Calculated properties

formula  space group  case  method  result  experiment
Ag₅CuSb₂  #25  -  DFT-PBE  calculated density 9.180 g cm⁻³; mean NN distance 2.923 Å; unit-cell edge length a 4.843 Å; b 5.920 Å; c 5.341 Å; average nearest-neighbor distance at the 12-coordinate Sb site 3.019 Å  -
Pd₄GeSi₃  #6  under uniaxial strain of -1% in the [100] direction  DFT-PBE  unit-cell edge length a 5.631 Å; b 3.511 Å; c 6.230 Å; calculated density 7.853 g cm⁻³; mean NN distance 2.463 Å; min. Ge–1NN distance 2.526 Å  -
Li₂ScTaIr₄  #166  -  rSCAN  density of states within about 0.2 eV of the Fermi energy 0.418 states/eV per atom  -
Si₂CGe  #31  (001) biaxial strain, ε = +0.75%  DFT-PBEsol  unit-cell edge length a 3.403 Å; b 7.231 Å; c 4.845 Å; calculated density 3.922 g cm⁻³; mean NN distance 2.023 Å; min. C–1NN distance 1.917 Å  -
InGa₂Al₂As₅  #119  (001) biaxial strain, ε = +2%  DFT-PBEsol  ε⊥ (normal to the (001) plane) -2.049 %  -
α-lithium aluminum oxide  -  at a pressure of 3 GPa  PBE+D3  hole conductivity effective mass (directional harmonic mean) 1.721 mₑ  -
antimony triselenide (Sb₂Se₃)  #62  under uniaxial strain of -4.5% in the [001] direction  HSE06@PBE  theoretical lowest direct bandgap 1.067 eV  unstrained Sb2Se3 (orthorhombic, Pnma): smallest direct gap = 1.17 eV (298 K)
CaYAl8  Cmmm  -  PET-OMat-S (machine-learned potential)  modulus of rigidity (Hill average) 14.77 GPa; Young's modulus E in the Hill approximation 41.08 GPa  -
HfZrTi₂Se₈  #89  -  DFT-PBEsol  cell volume per atom 22.1 Å³/atom  -
NbMoCN  #156  -  DFT-PBE  lowest zone-center optical phonon frequency (negative if imaginary) 209.6 cm^-1  -
Y₁₀FeIn₃  #194  -  DFT-PBE  formation energy per atom -0.29 eV/atom  -
ScGaAlN₃  #44  (001) biaxial strain, ε = +2%  PET-MAD-S 1.6+D3(BJ) (machine-learned potential)  E(ε) − E(0) 12.88 meV/atom; mean in-plane stress σ∥ (positive = tensile) 10.39 GPa  -